Compound & System & Theory & Remark & Projection of the CBM state onto Mo [%] & CBM spin splitting (minority − majority) [eV] \\
\hline
ZnO:Mo (P6_3mc, N_Mo = 8.8×10²⁰ cm⁻³, substitutional on 2.08% of the Zn sublattice) & periodically repeated neutral dopants, lattice constants fixed at the undoped r2SCAN values, no SOC & LAK on r²SCAN geometries & not checked against measurements & 1.3 & 0.021 \\
molybdenum-doped SnO$_{2}$ (space group P42/mnm) with 4.17% of the tin substituted (1.1×10²¹ dopant atoms/cm³) & periodically repeated neutral dopants, lattice constants fixed at the undoped r2SCAN values, no SOC & HSE06 on r²SCAN geometries & not checked against measurements & 0.8 & 0.013 \\